SiO₂(101) (α-cristobalite, 4.9 single silanols/nm²), band of the O-H stretch of weakly hydrogen-bonded OH bonded to Si (the higher in wavenumber of 2 such; one mode per cell) at the reacting site after the step O-H* + MoCl5 → O-MoCl4* + HCl, supercell cross-section 1.6 nm² by r²SCAN+rVV10 (remark: such values missed their lab check in r2SCAN+rVV10; the product may have lower forms; rough for a hydrogen-bonded group) → anharmonic wavenumber estimated from a Morse potential 3534 cm⁻¹